Task: estimate the PBE result for the (100) surface of Ga3PAsSb (Imm2) (6.0 Å film).
Answer: electron affinity 4.69 eV

Q: What does rSCAN give for a two-dimensional (2D) nanosheet of In₄Br₃Cl?
A: The electron affinity is 2.56 eV.

Task: estimate the PBE+D3(BJ) result for a (10-10)-oriented film of barium dichloride (about 14 Å thick).
Answer: electron affinity 2.20 eV

Q: What does PBE+D3 give for a two-dimensional (2D) nanosheet of BiSb₃Se₃Te₃ (Cm) (2 layers) (remark: doubtful)?
A: The electron affinity is 5.15 eV.